{"formula": "Cu2SiSe3", "sg": "P21/c", "case": "+0.75% (001) biaxial strain", "xc": "DFT (PBEsol)", "V/N [Å3/atom]": 20}